crystal; symmetry; case; method; remark; result
Mg on the Ti sublattice at the (113) twin in C54 TiSi2; -; 2.79 solute atoms per nm², with a the shortest axis and c the longest; PBEsol + Landauer transport; "the same calculation in r2SCAN missed its lab check on pure metals' clean boundaries; the solute changed the boundary's structure; may not be converged"; "specific resistance added to the clean boundary's 0.57 fΩ m²; specific resistance 2.22 fΩ m²; mean electron reflection probability 57.2 %; Landauer conductance per area 0.2570 ×10¹⁵ S/m²"
α-Al2O3; R-3c; Na on Al's site, net spin 1 μB at charge -1 and 0 μB at charge -2; HSE06; -; "mass-weighted displacement ΔQ between the charge states (-1/-2) 1.48 amu^½ Å; largest displacement of an atom between the charge states (-1/-2) 0.12 Å"
gas-phase dissociative ionization e⁻ + PCl2(OSiMe3) → PCl2⁺ + OSiMe3 + 2 e⁻; -; -; CCSD(T)//ωB97X-D3(BJ); not checked against measurements; thermochemical threshold energy at 0 K 13.08 eV
amorphous indium gallium zinc oxide with an atomic ratio of In:Ga:Zn = 5:1:3; -; O atom (bonded to 2 In and 2 Zn at 2.02 to 2.26 Å), melt-quench model no. 6, without defects; HSE06 on r2SCAN geometries; "such values missed their lab check; a learned potential made the glass"; quadrupole coupling C_Q of ¹⁷O 4.38 MHz
the reaction Ni(dmap)2* → Ni(CH3N(CH3)CH2C(CH3)O)(dmap)* + H* on Al/Ni-terminated NiAl(110) precovered with 7.3 CH3 per nm²; -; 1.64 nm² cell, dmap: 1-dimethylamino-2-propoxide; rev-vdW-DF2; -; "C-H distance in the transition state (breaking bond) 2.00 Å; magnitude of the transition state's imaginary frequency (rigid slab) 170 cm-1; net Bader charge on the adsorbate in the transition state 0.13 e; zero-point correction to the forward barrier -0.21 eV"
reactant complex of the gas-phase ligand exchange ScCp2Cl + AlCl3 → ScCpCl2 + AlCpCl2; -; S = 0; ωB97X-D3(BJ); -; "Sc-C distance (bond that the reaction breaks) 2.43 Å; Sc-C Mayer bond order (bond that the reaction breaks) 2.04; Al-Cl distance (bond that the reaction breaks) 2.20 Å; Al-Cl Mayer bond order (bond that the reaction breaks) 0.78; Sc-Cl distance (bond that the reaction forms) 2.61 Å; Sc-Cl Mayer bond order (bond that the reaction forms) 0.50"
amorphous InZnO_x (In/Zn = 2/1); -; "O atom (neighbours In at 2.13 Å (which has 6 O), In at 2.13 Å (4 O), In at 2.17 Å (5 O), In at 2.39 Å (6 O); 2.36 Å from the defect) at an O vacancy (charge 0; the missing O was bonded to 3 In; nearest metals In at 1.6 Å, In at 2.0 Å, In at 2.1 Å, Zn at 3.6 Å and Zn at 3.6 Å)"; r²SCAN; "such values missed their lab check; a learned potential made the glass"; "quadrupole coupling C_Q of ¹⁷O 3.28 MHz; field-gradient asymmetry η 0.75"
transition state in the aqueous oxidation of the Ge-Ge bond of GeH2-Ge on an edge of a ten-atom cage cut from germanium and capped with H, as on a (100) face (a cluster model of germanium) by H2O2; -; "3 further explicit waters, etchant at 1 mol/L, one-step oxidation; at this point: 2 Ge-O bonds form, Ge-Ge breaks, O-O breaks and H transfer"; B3LYP-D4/C-PCM; -; "Ge-Ge distance (bond to the leaving group) 2.615 Å; magnitude of the imaginary frequency 536 cm-1; Ge-O distance (forming bond) 2.384 Å; angle between the forming bond and the bond to the leaving group 57 degrees"